HSE06 run on InAl2P2Sb (space group Imm2) finished: average electron effective mass = 0.18 mₑ
r2SCAN+D3(BJ)-ATM run on calcium pyrovanadate (space group C2/m) (remark: doubtful) finished: average electron effective mass = 2.07 mₑ
vdW-DF-cx run on yttrium orthoaluminate (space group Imma) finished: average electron effective mass = 0.76 mₑ
PBEsol run on SnGeSi2O8 (space group P1) finished: average electron effective mass = 0.69 mₑ
rVV10 run on SnGe2ZnO4 (space group Pm) finished: average electron effective mass = 0.62 mₑ
PBEsol run on CdHgGeTe4 (space group C2) finished: average electron effective mass = 0.10 mₑ
LDA run on Bi5SbS3Te6 (space group Cm), nanosheet, thickness 1 layer finished: average electron effective mass = 0.12 mₑ
PBEsol run on pyrochlore-type scandium disilicate finished: average electron effective mass = 1.71 mₑ
r²SCAN run on Mg3Be3NiO8 (space group C2/m) (remark: doubtful) finished: average electron effective mass = 0.93 mₑ
PBEsol run on Cd2Zn5HgS2Te6 (space group Amm2) finished: average electron effective mass = 0.07 mₑ
r2SCAN+rVV10 run on Pb2GeBr6 (space group P-31m), nanosheet, 4 ML finished: average electron effective mass = 0.34 mₑ
HSE06 run on β-tridymite silicon dioxide (space group P63/mmc) finished: average electron effective mass = 0.60 mₑ [experiment: SiO2 (amorphous): electron mass 0.5 m_e (film, tunnelling effective mass, thermally grown thin oxide, Fowler-Nordheim tunnelling)]
LMBJ run on Ba2Sr2P2O (space group I4/mmm) finished: average electron effective mass = 0.36 mₑ
LDA run on HfPtS3Se (space group Pm) finished: average electron effective mass = 0.43 mₑ
HSE06 run on CsRbTe3 (space group Cmc21) finished: average electron effective mass = 0.40 mₑ
PBEsol run on Sc3GaAlN5 (space group Imm2) finished: average electron effective mass = 0.32 mₑ
MS-B86bl run on NaCl-type magnesium selenide (remark: doubtful) finished: average electron effective mass = 0.30 mₑ
WC run on Y4N2STeSe (space group Cm) finished: average electron effective mass = 0.57 mₑ
PBEsol+D3(BJ) run on Ga6Te2Se3S (space group Cm), sheet, 2 layers finished: average electron effective mass = 0.25 mₑ
r²SCAN run on K2SrZn2S4 (space group C2/m) finished: average electron effective mass = 0.31 mₑ
PBEsol+D3(BJ) run on SnGeS2Se2 (space group Cm), sheet, 1 layer (remark: doubtful) finished: average electron effective mass = 0.35 mₑ
LDA run on Ge2SSe (space group Pmc21), nanosheet, thickness 1 layer (remark: doubtful) finished: average electron effective mass = 0.14 mₑ
r2SCAN+D3(BJ) run on Bi2SSe2 (space group R3m) finished: average electron effective mass = 0.19 mₑ
HSEsol+SOC run on BiGaTeO6 (space group P312) finished: average electron effective mass = 0.58 mₑ